At the r²SCAN level, tetragonal HgCa₂NAs (space group P4/mmm, No. 123) shows a heat of formation of -0.74 eV per atom.

At the GGA-PBEsol level, trigonal Mo₂WTaN₄ (space group P3̄m1, No. 164) shows a bulk modulus B of 381 GPa.

According to PET-OMAD-S (machine-learned potential), trigonal ZnLiRbF₆ (space group P312, No. 149) (uniaxial [0001] strain of +1.5%, laterally clamped) (remark: without LO-TO splitting) has a highest Γ-point phonon frequency of 468 cm^-1.

According to PET-OMat-S+D3(BJ) (machine-learned potential), trigonal ordered Hf₀.₅Zr₀.₅S₂ (space group P3̄m1, No. 164) (superlattice with a 2 + 2 repeat) has a V/N of 21.7 Å³/atom.